Simulation summary

SnPb₂Se₂Te in Imm2, (0 1 0) face, 6.2 Å film; PET-MAD-S 1.6 (machine-learned potential); surface energy σ 0.1 J m-2
BiPb in P4/mmm, (1 1 0) face, 9.8 Å film; GGA-PBE (remark: doubtful: it includes the strain energy of another functional's geometry); surface energy σ 0.3 J m-2
Ti in P6/mmm, (10-10) surface, 10.6 Å film; MACE-MPA-0 (machine-learned potential); surface energy σ 2.3 J m-2 [experiment: Ti (P63/mmc): mean surface energy 1.7 J/m²]
Sc2O3 in R-3c, (0001) surface, 4.7 Å film; MACE-MPA-0 (machine-learned potential); surface energy σ 1.3 J m-2
Ag, (1 1 1) face, 11.7 Å film; r2SCAN+SOC; surface energy σ 0.9 J m-2 [experiment: Ag (Fm-3m): mean surface energy 1.14 J/m² (crystal-vapour)]
Pb₅S₃Te₂ in R-3m, (11-20) face, 6.5 Å film; PET-MAD-S 1.6 (machine-learned potential); surface energy σ 0.5 J m-2
rock-salt LaSe, (1 1 0) face, 4.3 Å film; MACE-MPA-0 (machine-learned potential); surface energy σ 0.8 J m-2
Co in Fm-3m, (111) surface, 4.1 Å film; GGA-PBE; surface energy σ 2.0 J m-2 [experiment: Co (Fm-3m): mean surface energy 2.282 J/m² (high temperature, near melting point)]
layered alpha-AlLiO₂, (11-20) face, 7.0 Å film; GGA-PBEsol; surface energy σ 2.2 J m-2
ZrHf₂CN₂ in P-3m1, (10-10) face, 11.3 Å film; GGA-PBE; surface energy σ 2.7 J m-2
Zn₂CaAs₂ in P-3m1, (10-11) face, 6.4 Å film; GGA-PBE; surface energy σ 0.7 J m-2
ZnPd₄Mn in P2₁/m, (0 1 0) face, 8.3 Å film; r²SCAN (remark: not the ground state; doubtful: it includes the strain energy of another functional's geometry); surface energy σ 1.6 J m-2
CrNaSe₂ in R-3m, (11-20) face, 3.8 Å film; GGA-PBE; surface energy σ 0.4 J m-2
CuLaSb₂ in P4/nmm, (1 0 0) face, 4.3 Å film; GGA-PBEsol; surface energy σ 0.9 J m-2
TaScB₂ in Pmn2₁, (1 1 0) face, 8.4 Å film; PET-MAD-S 1.6 (machine-learned potential); surface energy σ 3.0 J m-2
PdPtGeSi in Pmn2₁, (1 0 0) face, 7.2 Å film; r²SCAN; surface energy σ 1.4 J m-2
In₂PAs in Pmn2₁, (1 0 0) face, 4.3 Å film; GGA-PBE; surface energy σ 0.4 J m-2
Hf3Ge2 in P4/mbm, (100) surface, 3.5 Å film; PET-OMat-S (machine-learned potential); surface energy σ 2.1 J m-2
CdMgSSe in P3m1, (11-20) face, 12.5 Å film; r²SCAN; surface energy σ 0.4 J m-2
NiFe in R-3m, (11-20) surface, 6.3 Å film; EAM (force field); surface energy σ 1.9 J m-2
CeFeCoP2 in I-4m2, (100) surface, 3.7 Å film; GGA-PBE (remark: doubtful); surface energy σ 1.5 J m-2
YSc4N5 in C2/m, (100) surface, 9.4 Å film; PET-OMat-S (machine-learned potential); surface energy σ 2.7 J m-2
rock-salt ZnO in Fm-3m, (1 1 0) face, 9.1 Å film; PET-OMat-S (machine-learned potential); surface energy σ 1.4 J m-2
Pb₅SSe₂Te₂ in R3m, (11-20) face, 6.6 Å film; PW91 (remark: doubtful: it includes the strain energy of another functional's geometry); surface energy σ 0.5 J m-2